Crystal & Symmetry & System & Theory & Result \\
\hline
TiVGaN & P63mc & - & DFT (r2SCAN) & density 6.16 g/cm³; energy above competing phases 29 meV/atom; cohesive energy 5.34 eV/atom; states at Fermi level 0.33 per eV per atom \\
AlFe3Nb2(20-21) slab & P6_3/mmc & - & DFT (r2SCAN) & surface energy 2.57 J/m² \\
NaCsSe & P4/nmm & - & hybrid DFT (HSE06) & computed least direct gap 3.22 eV \\
Hf3Sr2O8 & C2/m & - & r2SCAN+rVV10 & net magnetic moment 0.00 μB per atom \\
Zr11CeO24 & Cm & - & DFT (r2SCAN) & bulk modulus 184 GPa \\
Sc3Na2Te6 & C2/m & spin polarization neglected & r2SCAN+rVV10 & density 4.75 g/cm³; cohesive energy 4.03 eV/atom; states at Fermi level 0.217 per eV per atom \\
Zn11La3(112) slab & Immm & - & r2SCAN+rVV10 & work function 3.13 eV \\
zirconium tungstate & C2/m & - & DFT (r2SCAN) & highest vibration at Γ, with the longitudinal shift 1024 cm⁻¹ \\